Calculated properties

orthorhombic ordered TaSi0.5Ge0.5 (#47) by MACE-MPA-0 (machine-learned potential) → volume 16 Å³ per atom
rhombohedral ordered Ga0.5In1.5O3 (#146) by PET-MAD-S 1.6 (machine-learned potential) → volume 12 Å³ per atom
rhombohedral MgNiTi2O6 (#146), at 2.5 GPa by PET-OMat-S (machine-learned potential) → volume 10 Å³ per atom
rhombohedral Li2GeMoO6 (#148), at 8 GPa by DFT-LDA → volume 9 Å³ per atom
hexagonal TaSnS4 (#187) by r²SCAN+D3(BJ) → volume 21 Å³ per atom
cubic BaSrZrSnO6 (#216), +1.6% biaxial strain in the (001) plane by GGA-PBEsol → volume 14 Å³ per atom
cubic TlSrWNbO6 (#216) by GGA-PBE → volume 13 Å³ per atom
tetragonal Ba2CeMoSe6 (#123) by GGA-PBEsol → volume 29 Å³ per atom
orthorhombic ZnGeH6 (#74) by GGA-PBE → volume 13 Å³ per atom
orthorhombic PbSi3Ge4 (#38) by GGA-PBE → volume 24 Å³ per atom
tetragonal BaSrW2O8 (#82), +0.75% biaxial strain in the (001) plane by DFT-LDA → volume 15 Å³ per atom
orthorhombic Au4PbSnP4 (#38), -0.75% biaxial strain in the (001) plane by r²SCAN → volume 21 Å³ per atom